First-principles data

r2SCAN run on KAgS2O7 (space group P-1) finished: formation energy = -1.45 eV/atom
r2SCAN+rVV10 run on C9H13N5S2 (space group P-1) finished: elastic constant (C11) = 43.9 GPa, elastic constant (C12) = 8.3 GPa, elastic constant (C13) = 15.4 GPa, elastic constant (C22) = 24.3 GPa, elastic constant (C23) = 6.4 GPa, elastic constant (C33) = 21.0 GPa
r2SCAN run on Au3Cr (space group I4/mmm) finished: calculated band gap with spin-orbit coupling = 0.00 eV
r2SCAN run on Zn2Au2LaBa (space group P-3m1) finished: volume = 25.7 Å³/atom